DFT results

Crystal & Space group & Theory & Lattice thermal conductivity κ$_a$ at 300 K from r2SCAN BTE calculations [W/m·K] & Lattice thermal conductivity along the b axis at 300 K (BTE, r2SCAN) [W/m·K] & Lattice thermal conductivity along the c axis at 300 K (BTE, r2SCAN) [W/m·K] & Cutoff MFP giving half of the total lattice thermal conductivity at 300 K by the BTE with the r2SCAN meta-GGA [nm] & Directionally averaged lattice thermal conductivity κ$_l$ at 300 K for a monoisotopic composition (Peierls–Boltzmann equation, r2SCAN) [W/m·K] & Four-phonon scattering rate of heat-carrying phonons normalized to their total rate at 300 K (Boltzmann equation, r2SCAN functional) [%] \\
\hline
LaAsP$_4$ & P2$_1$/m, no. 11 & r²SCAN & 2.95 & 5.55 & 4.54 & 53.2 & 4.20 & 5.1 \\
Ga4TeSe3 & P63mc & r²SCAN+rVV10 & 17.88 & 17.88 & 0.82 & 108.0 & 12.77 & 9.0 \\